{"formula": "a-SiO2 with a surface OH coverage of 4.1 per nm²", "case": "reaction O-H* + Hf(NEtMe)4 → O-Hf(NEtMe)3* + HNEtMe (Hf(NEtMe)4 = tetrakis(ethylmethylamido)hafnium) at a full inhibitor layer of trimethoxy(propyl)silane (bound by Si(nPr)(OMe)3 + H* → SiC5H13O2* + CH4O; 2.8 per nm²), less one molecule per cell,, 1.45 nm² supercell, gas pressure 10 Pa", "xc": "transition-state theory on r²SCAN+rVV10", "remark": "not checked against measurements; crowded by its periodic images; from a constrained structure, not a true saddle; one patch of a glass that a learned potential made; the slab has a lower form; with estimated vibrations", "log₁₀ of the net reaction rate per surface site (s⁻¹) at 150 °C, side reactions ignored": 2.5, "log₁₀ of the net reaction rate per surface site (s⁻¹) at 250 °C, side reactions ignored": 0.5, "log₁₀ of the net reaction rate per surface site (s⁻¹) at 350 °C, side reactions ignored": -0.9}
{"formula": "gas-phase dissociative electron attachment e⁻ + Sn(NEtMe) → Sn⁻ + NEtMe", "xc": "PBE0-D3(BJ)//ωB97X-D3(BJ)", "remark": "not checked against measurements", "0 K thermochemical threshold energy [eV]": 1.17}
{"formula": "ZB gallium(III) arsenide", "case": "H_i-V_Ga complex, charge -1, spin 1/2, about Cs symmetry, nucleus: As with 4 Ga at 2.45 to 2.47 Å, 4.15 Å from the atom with the most spin, mean of 2 alike", "xc": "DD-PBE0 on HSE06 geometries", "remark": "probably depends on the cell's size; rough, as it's sensitive to the k-mesh", "arsenic-75 quadrupolar coupling constant CQ [MHz]": 9.31}
{"formula": "amorphous In-Ga-Zn oxide (In:Ga:Zn = 1:1:2)", "case": "Ga atom (bonded to 4 O; 2.91 Å from the defect) at interstitial H (charge +1; as a hydroxyl; nearest metals In at 2.5 Å, Zn at 2.5 Å, Zn at 2.5 Å, Ga at 2.9 Å and In at 3.2 Å)", "xc": "LAK on r²SCAN geometries", "remark": "such values missed their lab check; a learned potential made the glass", "⁷¹Ga QCC (C_Q) [MHz]": -13.0}
{"formula": "surface-bound SiH3CH3 on IrSi (011) in the b < a < c axis setting, Si-terminated", "xc": "detailed balance with unit sticking on optB88-vdW//rev-vdW-DF2", "remark": "the same calculation in rev-vdW-DF2 missed its lab check on binding energies", "log10 of the thermal desorption rate constant k_des in s⁻¹ at 200 °C": 11.3, "log10 of the thermal desorption rate constant k_des in s⁻¹ at 300 °C": 11.9, "log10 of the thermal desorption rate constant k_des in s⁻¹ at 400 °C": 12.3}
{"formula": "reaction Ir(C2H4)2(acac)(g) + 47/2 O3(g) → Ir(s) + 9 CO2(g) + 47/2 O2(g) + 15/2 H2O(g)", "case": "acac: acetylacetonate", "xc": "optB88-vdW//rev-vdW-DF2", "remark": "this method missed its lab check, putting depositions too far uphill", "ZPE-uncorrected reaction energy (electronic energies only) [eV]": -81.49, "ΔG_rxn (200 °C, each gas at 1 bar) [eV]": -91.78, "ΔG_rxn (300 °C, each gas at 1 bar) [eV]": -94.00, "ΔG_rxn (400 °C, each gas at 1 bar) [eV]": -96.16}
{"formula": "Si atom dissolved interstitially in amorphous TaC", "case": "relaxed from the largest voids, site-averaged", "xc": "RPBE on r²SCAN geometries", "remark": "not checked against measurements; a learned potential made the glass; the glass settled further at some sites", "insertion energy relative to bulk Si [eV]": 0.18}
{"formula": "bare Ru(0001)", "case": "reaction [C5H6O2]H* + Hf(MeCp)2Me(OMe) → [C5H6O2]Hf(MeCp)2(OMe)* + CH4 (Hf(MeCp)2Me(OMe) = methoxo(methyl)bis(methylcyclopentadienyl)hafnium) at a full inhibitor layer of acetylacetone (enol) (bound by Hacac → C5H7O2* + ½ H2; 2.5 per nm²), less one molecule per cell,, 1.57 nm² cell, gas at 10 Pa", "xc": "transition-state theory on rev-vdW-DF2//r²SCAN+rVV10", "remark": "not checked against measurements; with estimated vibrations", "log₁₀ of the net reaction rate per surface site (s⁻¹) at 150 °C, side reactions ignored": -8.7, "log₁₀ of the net reaction rate per surface site (s⁻¹) at 250 °C, side reactions ignored": -7.9, "log₁₀ of the net reaction rate per surface site (s⁻¹) at 350 °C, side reactions ignored": -7.4}
{"formula": "HfO2:(Lu,Ta) in the polar Pca2₁ phase, on 6.25% and 6.25% of cation sites respectively", "case": "no applied stress, one quasirandom Hf28Lu2Ta2O64 supercell, single-domain homogeneous reversal by way of the T phase (P4_2/nmc)", "xc": "r²SCAN+rVV10", "volume per cation site (TS) [Å^3]": 33.37, "computed Eg (at the transition state) [eV]": 4.32}
{"formula": "the reaction SiHN(C(CH3)(NCH(CH3)2))(CH(CH3)2)* → SiN(C(CH3)(NCH(CH3)2))(CH(CH3)2)* + H* on Co(0001)", "xc": "harmonic transition-state theory on optB88-vdW//rev-vdW-DF2", "remark": "the same calculation in rev-vdW-DF2 missed its lab check on barriers", "log10(k1/s⁻¹), forward step, T = 200 °C": 6.8, "log10(k1/s⁻¹), forward step, T = 300 °C": 7.8, "log10(k1/s⁻¹), forward step, T = 400 °C": 8.4, "common logarithm of the rate constant of the back reaction in s⁻¹ per site, at 300 °C and unit coverages": 4.7}
{"formula": "neutral S atom interacting with a neutral La atom in vacuum", "case": "lowest electronic state found, relative to the separated-atom limit", "xc": "scalar-relativistic LDA", "remark": "not checked against measurements", "interaction energy at a separation of 0.25 Å [eV]": 9294.9, "interaction energy at a separation of 0.3 Å [eV]": 6126.4, "interaction energy at a separation of 0.35 Å [eV]": 4114.8, "interaction energy at a separation of 0.4 Å [eV]": 2875.1, "interaction energy at a separation of 0.45 Å [eV]": 2083.2, "interaction energy at a separation of 0.5 Å [eV]": 1554.6}
{"formula": "β-ZrF4(100) + 1 ZrF4 unit", "case": "ligand transfer F* + Al(CH3)3 → CH3* + AlF(CH3)2, which hands CH3 to the added Zr atom (originally bonded to 6 F), simulation cell with a 1.54 nm² cross-section parallel to the surface", "xc": "rev-vdW-DF2//r²SCAN+rVV10", "remark": "r2SCAN+rVV10 missed its lab check on barriers; a lower path may exist; the product has a lower form", "highest overall barrier between any state and a later state, with the desorption step counted [eV]": 2.15}
{"formula": "dissociative electron capture by gaseous MnBr3 to give MnBr2⁻ and atomic bromine", "xc": "CCSD(T)//ωB97X-D3(BJ)", "remark": "not checked against measurements", "0 K thermochemical threshold energy [eV]": -0.47}
{"formula": "BN monolayer on a polar single-layer CuInP2Se6 substrate", "case": "√7×√7 supercell stacked on 1×1 with a 19° rotation, lattice mismatch taken up by the polar layer, whose dipole points towards the BN on its side with Cu", "xc": "HSE06 on r²SCAN+rVV10 geometries", "remark": "not checked against measurements", "valence band offset (VBO) of BN measured upward from the polar layer's valence band edge [eV]": -0.539, "BN VBM with respect to the vacuum level below the polar layer [eV]": -7.121, "ΔEC (BN − polar layer) [eV]": 3.717, "conduction band minimum of BN relative to the vacuum level below the polar layer [eV]": -1.098}
{"formula": "alpha-aluminium oxide", "case": "N_O-Cl_O complex, charge +2, atom: N with 1 Cl at 1.80 Å and 4 Al at 1.98 to 2.23 Å, part of the defect", "xc": "r²SCAN ΔSCF", "remark": "such values missed their lab check; less sure, as charge may have moved towards the hole", "N 1s XPS chemical shift vs. N on the O site (q = -1) [eV]": 5.35, "final-state component of the N 1s CLS (vs. N_O with q = -1) [eV]": -0.74}
{"formula": "HfZrO4", "sg": "Pc", "case": "Fe on Hf's site, polar orthorhombic phase, Hf and Zr in alternate (001) planes, charge 0, spin 3, about C1 symmetry, nucleus: O with 1 Hf at 2.04 Å, 1 Fe at 2.07 Å and 1 Zr at 2.15 Å, 2.07 Å from the atom with the most spin", "xc": "r²SCAN on HSE06 geometries", "remark": "a lower, rearranged state exists; in a test radical the isotropic part was over 25% off the all-electron value", "¹⁷O A_iso [MHz]": -12.9, "A_dip(¹⁷O) (A∥ = A_iso + 2A_dip) [MHz]": -2.79}
{"formula": "the first intermediate in the aqueous cleavage of the Si-C bond of SiF3-CH2SiH3 (a cluster model of SiC or SiCO) by water", "case": "3 further explicit waters, in pure water, associative path; at this point: adduct", "xc": "B3LYP-D4/C-PCM", "Si–C(leaving group) distance [angstrom]": 1.860, "new Si–O bond length [angstrom]": 1.747, "∠(new bond, bond to LG) [°]": 120}
{"formula": "zinc blende Si0.5Ge0.5", "case": "V_Si-C_Si complex, chemically ordered alloy, total spin moment of 0 μ_B in the 0 charge state and 1 μ_B in the -1 charge state", "xc": "DD-r²SCAN", "remark": "the same atoms are lower as another defect; the spin is unsure; a lower electronic state was found; such values missed their lab check", "spectral width of the emission at T = 0 K (e⁻ capture, initial q = 0) [eV]": 0.05, "emission linewidth at 0 K for hole capture by the -1 charge state [eV]": 0.09}
{"formula": "one Ru atom on free-standing pristine monolayer 1T-HfS2", "case": "where it lands, in a periodic sheet of 48 atoms", "xc": "HSE06+rVV10 on r²SCAN+rVV10 geometries", "highest occupied level relative to vacuum on the atom side [eV]": -6.45, "lowest unoccupied level relative to vacuum on the atom side [eV]": -4.62}
{"formula": "pristine Cu2O(111)", "case": "ordered monolayer of the amine C10H6F17N (R-NH2 → RNH2*, R = 1H,1H,2H,2H-perfluorodecyl), grafting density 2.15 molecules/nm², 2 per simulation cell", "xc": "optB88-vdW on rev-vdW-DF2 geometries", "remark": "not checked against measurements; a non-stoichiometric surface may be more stable; includes a rearrangement of the surface", "monolayer formation energy per molecule from the uncoated substrate and the vapor (negative values favorable) [eV]": -2.81}
{"formula": "the reaction SiH2Cl* → SiH2* + Cl* on Rh(211)", "xc": "harmonic transition-state theory on RPBE//rev-vdW-DF2", "remark": "a bond is so stretched that an adsorbate may be little more than its pieces", "log10(k1/s⁻¹), forward step, T = 200 °C": 11.8, "log10(k1/s⁻¹), forward step, T = 300 °C": 11.9, "log10(k1/s⁻¹), forward step, T = 400 °C": 11.9}
{"formula": "Al4Pt4Ba3", "sg": "Cmcm", "case": "r2SCAN-optimized geometry with lattice parameters b < a < c", "xc": "HSE06", "ballistic conductance per unit area across the (111) plane [×10¹⁵ S/m²]": 0.255}
{"formula": "gallium zinc oxide (amorphous, 1 Ga per 1 Zn)", "case": "H atom (neighbours Zn at 1.63 Å (which has 3 O), Ga at 1.64 Å (3 O); nearest O at 2.54 and 2.66 Å) at an O vacancy holding two H (charge +2; as one H on metal and a hydroxyl; the missing O was bonded to 2 Ga and 1 Zn; nearest metals Ga at 1.7 Å, Ga at 2.1 Å, Zn at 2.2 Å, Zn at 3.3 Å and Zn at 3.5 Å)", "xc": "r2SCAN", "remark": "such values missed their lab check, which had only other elements; a learned potential made the glass", "²H quadrupole coupling constant C_Q [MHz]": 0.111, "quadrupole asymmetry parameter η": 0.03}
{"formula": "glassy InGaZnO4", "case": "O atom (bonded to 1 In, 1 Ga and 1 Zn; 3.21 Å from the defect) at an O vacancy (charge 0; the missing O was bonded to 3 In; nearest metals In at 1.7 Å, In at 1.8 Å, In at 2.1 Å, Zn at 3.1 Å and In at 3.2 Å)", "xc": "r2SCAN", "remark": "not checked against measurements; a learned potential made the glass; with the core hole its sign may differ", "initial-state O 1s binding energy relative to the average for oxygen in the defect-free film [eV]": -0.20, "initial-state ΔBE(O 1s) vs. the same atom without the defect [eV]": -0.20}